{"formula": "rhombohedral tetraaluminium tricarbide", "case": "+4.5% biaxial strain in the (0001) plane", "xc": "PBEsol", "orientationally averaged effective hole mass (harmonic average) [m_0]": 0.635}
{"formula": "TaCoTi", "sg": "#156", "xc": "EAM (force field)", "G_Hill [GPa]": 30.29, "VRH-averaged elastic modulus E [GPa]": 84.89, "stiffness matrix element C11 [GPa]": 219.8, "stiffness matrix element C12 [GPa]": 111.7, "stiffness matrix element C13 [GPa]": 88.08, "stiffness matrix element C33 [GPa]": 274.1}
{"formula": "α-lithium iodate", "case": "-1% biaxial strain in the (0001) plane", "xc": "PBE", "ε_zz (z normal to the (0001) plane) [%]": 0.166}
{"formula": "A7 elemental antimony", "case": "-2% uniaxial strain along [11-20]", "xc": "PBEsol", "a [Å]": 4.335, "unit-cell parameter c [Å]": 11.11, "ρ_calc [g/cc]": 6.810, "average nearest-neighbor distance ⟨d_NN⟩ [Å]": 2.913, "shortest Sb–neighbor distance in the first coordination shell [Å]": 2.913, "longest Sb bond length in the first coordination shell [Å]": 3.299, "measured": "unstrained Sb (grey, R-3m): density 6.68 g/cm³ (293 K); unstrained Sb (rhombohedral, R-3m): a = 4.31, c = 11.25 Å"}
{"formula": "Cd₄SiS₆", "sg": "#9", "xc": "GLLB-SC", "theoretical direct gap E_g,dir [eV]": 3.014, "measured": "band gap 2.75 eV (monoclinic)"}
{"formula": "K₃Mo₂O₇I", "sg": "#194", "xc": "PBEsol", "remark": "doubtful", "electron band mass [m_0]": 3.94}
{"formula": "VAl₃O₆", "sg": "#146", "xc": "PET-OMat-S (machine-learned potential)", "volume per atom [Å^3/atom]": 9.3}
{"formula": "WZrSi₂", "sg": "#26", "xc": "LDA", "remark": "doubtful: it includes the strain energy of another functional's geometry", "ΔE_f [eV atom⁻¹]": -0.43}
{"formula": "Ta₂WCo₉", "sg": "#160", "xc": "PW91", "remark": "doubtful: it includes the strain energy of another functional's geometry", "ΔE_f [eV atom⁻¹]": -0.18}
{"formula": "In₅N₂As₃", "sg": "#5", "xc": "PBEsol", "volume per atom [Å^3/atom]": 22.1}
{"formula": "LaInN₂", "sg": "#123", "case": "at 12 GPa", "xc": "PBEsol+D3", "DOS within ~0.2 eV of E_F [states/eV per atom]": 0.266}
{"formula": "InMgBiH₆", "sg": "#156", "xc": "HSE06@PBE", "theoretical direct gap E_g,dir [eV]": 1.598}
{"formula": "GaAlO₃", "sg": "#148", "case": "at 4.5 GPa", "xc": "PBEsol", "electron band mass [m_0]": 0.33}
{"formula": "SnGeSi₂O₈", "sg": "#71", "xc": "HSE06@PBE", "theoretical band gap [eV]": 4.04}
{"formula": "YNbC₂", "sg": "#166", "xc": "PBEsol", "remark": "without LO-TO splitting", "highest optical phonon frequency at Γ [cm⁻¹]": 659}
{"formula": "Co₂Ni₂Cu", "sg": "#160", "xc": "EAM (force field)", "stiffness matrix element C44 [GPa]": 61.61, "Poisson's ratio ν_H in the Hill approximation": 0.309, "polycrystalline longitudinal elastic wave velocity v_l [km/s]": 5.412, "isotropic aggregate V_S [km/s]": 2.843, "θ_D from elastic constants [K]": 423.5}